Calculated properties

Compound, Space group, Method, Density ρ [g/cm3], Decomposition energy (negative if stable) [meV per atom], Atomization energy per atom [eV per atom]
Mn4Fe3S7, Pmmn, r²SCAN, 3.56, 113, 4.16